{"formula": "Y2Th", "sg": "R-3m, No. 166", "xc": "r²SCAN", "calculated band gap [eV]": 0.00}
{"formula": "Nd2Mg", "sg": "Cmcm, No. 63", "xc": "r2SCAN, for the best-conducting or the mean polarisation", "remark": "above a zero of ε1 at 1.14 eV that is too damped to count", "energy of the lowest plasmon for the best-conducting or the mean polarisation [eV]": 10.88}
{"formula": "BaAlGeF", "sg": "P4/nmm, No. 129", "xc": "r²SCAN", "magnetic moment [μB/atom]": 0.00}
{"formula": "chalcopyrite silver gallium disulfide", "sg": "I-42d, No. 122", "xc": "ensemble Monte Carlo (on r2SCAN's valleys corrected by HSE06)", "fall of the electrons' velocity between the field of its maximum and twice that field [%]": 36, "maximum drift velocity of electrons [10⁷ cm/s]": 1.94, "field at which electrons reach 90% of their maximum velocity [kV/cm]": 39, "electron mobility along the field by Monte Carlo [cm²/(V s)]": 700, "field at the electrons' peak velocity [kV/cm]": 52, "mean energy of electrons at 100 kV/cm [eV]": 0.846}